compound & space group & theory & result \\
\hline
Fe2CoNi & Pmmm & PBEsol & volume per atom 10.8 Å3/atom \\
Sr2Pt4GeSb3 & P-4m2, No. 115 & r2SCAN & density of states within about 0.4 eV of the Fermi energy 0.451 states/eV per atom \\